Compound & Space group & System & Functional & Calculated smallest direct gap [eV] \\
\hline
pyrite-type palladium dinitride & - & - & HSE12 & 0.620 \\
rhombohedral LaH$_{2}$Br & R$\bar{3}$m & under 6 GPa pressure & rVV10 & 2.895 \\
rhombohedral InGa$_{2}$AlSb$_{4}$ & R3m & - & r2SCAN & 0.232 \\
cubic magnesium fluosilicate (MgSiF$_{6}$) & Fm$\bar{3}$m & - & TASK & 11.37 \\